Simulation summary

Within r²SCAN, against HSE06's band edges, a H interstitial in CaZnSi3O8 in P-1, no. 2 is found to have a defect's donor level, below the conduction-band bottom of 1.84 eV, a defect's deepest level, from the nearer band edge of 1.84 eV, a defect's acceptor level, above the valence-band top of 4.24 eV and a formation energy of interstitial H⁺ at the valence-band top, from H2 gas of -2.06 eV. Interstitial Li in Lu2Hf2O7 in C2/m was studied in r²SCAN, against HSE06's band edges, where its defect's donor level, below the conduction-band bottom equals 0.45 eV and its defect's deepest level, from the nearer band edge equals 0.45 eV. Within r²SCAN+rVV10, against HSE06's band edges, interstitial Cu in InSiTe3 in P-31m is found to have a defect's donor level, below the conduction-band bottom of 0.25 eV and a defect's deepest level, from the nearer band edge of 0.25 eV. Within r²SCAN, against HSE06's band edges, a Na interstitial in 9R perovskite barium metasilicate is found to have a defect's donor level, below the conduction-band bottom of 1.58 eV, a defect's acceptor level, above the valence-band top of 3.74 eV and a defect's deepest level, from the nearer band edge of 1.58 eV.